Computed values

tetragonal Y4Ga2O [I4/mmm] by r²SCAN+rVV10 → crystallographic density Dx 5.31 g cm⁻³, energy above the lowest-energy combination of other phases 66 meV/atom, cohesive energy per atom 5.10 eV per atom, electronic DOS g(EF) 0.27 per eV per atom
tetragonal HoCu2Ge2 [I4/mmm] by r²SCAN (remark: 4f levels left out) → calculated band gap Eg 0.00 eV
tetragonal Co8Pd [I4/mmm], Cu in dilute solid solution by r²SCAN → E_sol(Cu) 0.19 eV, ΔH_sol(Cu) at saturation 0.40 eV, ΔV per Cu atom -4.1 Å3, excess of the dissolution enthalpy at saturation over its element-referenced value 0.21 eV
tetragonal Co2O(PO4) [I4_1/amd], neutral vacant O site by r²SCAN → change in net magnetic moment per vacancy 0.03 μ_B
Pr2Ni2Ag [Cmmm] by r²SCAN → cell volume per atom 21.4 Å^3/atom
tetragonal Tc5Si3 [I4/mcm] by r²SCAN → average energy of a set of vacancies 0.73 eV
triclinic Ag18RhN6Se5O18 [P1] by r²SCAN → magnetization M 0.00 μB/atom
hexagonal Sr2PtGa3 [P-6m2] by r²SCAN → magnetization M 0.00 μB/atom
orthorhombic YSc2Rh [Pnma] by r²SCAN → E_form -0.53 eV per atom
orthorhombic NbSi(111) [Cmcm] by r²SCAN (remark: on (111), next to Nb) → DFT-r2SCAN reaction barrier for NH3 dissociation from the adsorbed molecular precursor 1.46 eV, activation barrier Ea for dissociative adsorption of NH3(g) calculated with the r2SCAN functional 0.64 eV, r2SCAN energy of NH3 fragments coadsorbed on neighboring sites -0.10 eV, r2SCAN TS energy for NH3 dissociation relative to the gas-phase molecule and clean surface 0.637 eV
Ca3Au3In [Pnma] by GGA-PBEsol → E_form -0.75 eV per atom
Ba5Ta4O15 [P-3m1], (0001) surface, against: ZnO by band alignment (HSE06, as a correction to r²SCAN+rVV10) → ΔEc relative to ZnO (HSE06) 3.15 eV, HSE06 VBO for holes coming from ZnO -1.19 eV, minimum band offset relative to ZnO (HSE06) -1.19 eV